First-principles data

Calculations on an unsupported (011) thin film of polar orthorhombic HfO2 (space group Pmn21) with a thickness of 5 metal-atom layers (orientation given for a 3.4 × 5.1 × 3.8 Å bulk cell, uncapped, face labels follow the film's initial, as-cut polarization) with one-shot HSE06 on r2SCAN+rVV10 orbitals and geometries (remark: not checked against measurements; the film left that phase as it relaxed, and what it became depends on the search; the k-mesh can miss a band edge) yield a surface ionization energy at the positive end of the polarization of 7.53 eV, an ionisation energy at the polarisation's negative face of 7.53 eV, an EA (positive polar face) of 2.06 eV, an electron affinity of the negative polar surface of 2.06 eV and a calculated energy gap (counting any surface states) of 5.47 eV. With HSE06 on r2SCAN+rVV10 geometries, we obtain for a free-standing (011) slab of polar orthorhombic (Pca21) ZrO2 with 6 cation layers (P ∥ c, OH⁻(ads) on the P+ face and H⁺(ads) on the P− face, 1 of each per 38 Å² cell) (remark: not checked against measurements; sensitive to the arrangement of H; the k-mesh can miss a band edge) a surface ionization energy at the positive end of the polarization of 7.67 eV, an ionisation energy at the polarisation's negative face of 6.49 eV, an EA (positive polar face) of 2.76 eV, an electron affinity of the negative polar surface of 1.59 eV and a calculated energy gap (counting any surface states) of 4.90 eV. With r2SCAN+rVV10, we obtain for a free-standing (-101) slab of monoclinic (P21/c) Hf0.5Zr0.5O2 with 8 cation layers (Hf and Zr planes interleaved one by one, -1.5% applied biaxial strain, both faces bare) (remark: not checked against measurements; the k-mesh can miss a band edge) an IP (average of both sides) of 6.65 eV, an average electron affinity (EA) of the top and bottom surfaces of 2.50 eV and a calculated energy gap (counting any surface states) of 4.15 eV. Calculations on a free-standing (110) film of 5 cation layers cut from zinc blende (F-43m) AlN (indexed on a 4.4 × 4.4 × 4.4 Å cell, bare) with one-shot HSE06 on r2SCAN+rVV10 orbitals and geometries (remark: this method missed its lab check; the k-mesh can miss a band edge) yield an ionisation energy from the bulk band edge (mean of both faces) of 7.16 eV. Calculations on a suspended 6-cation-layer-thick TiO2 membrane cut parallel to the (112) plane of anatase (I41/amd) (with 1 adsorbed NH3 per face in a 29 Å² surface unit cell) with r2SCAN+rVV10 (remark: not checked against measurements; sensitive to the arrangement of H; the k-mesh can miss a band edge) yield an IP (average of both sides) of 6.25 eV, an average electron affinity (EA) of the top and bottom surfaces of 3.52 eV and a calculated energy gap (counting any surface states) of 2.71 eV.